WTi3Si4 in Pm, +1% uniaxial strain along [100], other dimensions held / GGA-PBEsol / N(E) within ~0.2 eV of EF 0.566 states/eV per atom / energy relative to the unstrained structure 1.424 meV/atom / uniaxial normal stress (compression negative) 3.378 GPa
LiCdSn in P6_3/mmc, on the lattice of LiAuSn / r²SCAN / N(E) within ~0.2 eV of EF 0.357 states/eV per atom
CsLuTi2O6 in Amm2, at 6 GPa / SevenNet-l3i5 (machine-learned potential) / mean atomic volume 12.3 Å^3/atom
CsLiAu2Cl6 in I-4m2, at 1.5 GPa / r²SCAN+rVV10 / theoretical electronic band gap 0.00 eV
HfSn3O8 in C222 / PBEsol+U (remark: doubtful) / direction-averaged hole mass mh (harmonic mean) 2.886 m_e
Ta2VC3 in I4/mmm, +1.5% biaxial strain in the (001) plane / revTPSS / mean atomic volume 10.7 Å^3/atom
Ti2PdPtSi4 in Pm, on the lattice of Ti2PdNiSi4 / WC / theoretical electronic band gap 0.00 eV
L10 NiFe in P4/mmm, +3% uniaxial strain along [001] / MACE-MPA-0 (machine-learned potential) (remark: without LO-TO splitting) / highest optical phonon frequency at Γ 245 1/cm
zinc-blende GaP in F-43m / GGA-PBE / Voigt–Reuss–Hill shear modulus 50.81 GPa / VRH-averaged elastic modulus E 124.9 GPa / elastic stiffness constant C11 125.2 GPa / elastic stiffness constant C12 52.78 GPa / elastic stiffness constant C44 63.74 GPa; vs experiment: shear modulus = 56.5 GPa, Young's modulus = 142 GPa, C11 = 142 GPa (cubic, single crystal, 298 K), C12 = 62.5 GPa (cubic, single crystal), C44 = 70.33 GPa (single crystal, 300 K)
B3PAsSb in Imm2 / LDA (remark: without LO-TO splitting) / highest optical phonon frequency at Γ 731 1/cm
AgSbS2 in R3m / r²SCAN / lowest optical phonon frequency at Γ (imaginary shown as negative) 19.05 1/cm
NbW3Se8 in Pmm2 / rev-vdW-DF2 / N(E) within ~0.4 eV of EF 0.313 states/eV per atom
anti-NiAs-type NbN / r²SCAN / E_f -1.31 eV/atom; vs experiment: NbN (phase not stated): formation enthalpy = -59 kcal/mol (298 K)
Na2Ga2Se3Te in P3m1 / rev-vdW-DF2 / mean atomic volume 28.4 Å^3/atom
Rb4CuPBr3 in P-6m2 / GGA-PBE / theoretical electronic band gap 0.00 eV
ordered Fe2As0.5P0.5 in P2_1/m, no spin / GGA-PBE / N(E) within ~0.4 eV of EF 1.543 states/eV per atom / total energy with respect to the ferromagnetically initialised solution 126.9 meV per Fe atom